| compound | case | theory | remark | ⁷¹Ga quadrupole coupling C_Q (eQV_zz/h) [MHz] | quadrupolar asymmetry |
|---|---|---|---|---|---|
| low-density non-crystalline InGaZnO4 (mass density 5.53 g/cm³) | Ga atom (bonded to 4 O; 3.10 Å from the defect) at interstitial H (charge -1; as a hydroxyl; nearest metals In at 2.6 Å, Ga at 2.6 Å, Ga at 3.1 Å, In at 3.3 Å and Ga at 3.4 Å) | r²SCAN | such values missed their lab check; a learned potential made the glass; metals trap two of the electrons, and in HSE06 such forms are almost never as stable as charge +1 | 25.0 | 0.53 |